Calculated properties

| compound | space group | case | method | remark | formation enthalpy [eV atom⁻¹] |
|---|---|---|---|---|---|
| GaCuS2 | R3m, No. 160 | - | MACE-MPA-0 (machine-learned potential) | - | -0.42 |
| SnCaLi | P-6m2, No. 187 | - | r2SCAN | - | -0.64 |
| GaRhLi2 | F-43m, No. 216 | - | PW91 | - | -0.49 |
| SnSSe | P3m1 | P3m1 order with 10% unlike pairs | PET-OMat-S+D3(BJ) (machine-learned potential) | - | -0.45 |
| Ru2ThSi2 | I4/mmm, No. 139 | - | r2SCAN | - | -1.00 |
| InGa2N2Sb | P3m1, No. 156 | - | LAK | doubtful: it includes the strain energy of another functional's geometry | -0.07 |
| Ga2PAs | P3m1, No. 156 | P3m1 ordering, 17% unlike pairs | r2SCAN | - | -0.48 |
| BiInO2Te | I4mm | - | LDA | - | -1.11 |
| Hg5S2Se2Te | R3m, No. 160 | - | LDA | - | -0.23 |
| AlTaZrC | P-6m2, No. 187 | - | PBE | - | -0.66 |
| AlSc2YN4 | Cccm, No. 66 | - | r2SCAN | - | -1.77 |
| Li2Cu2WS4 | I-42m | - | PET-OMat-S (machine-learned potential) | - | -0.46 |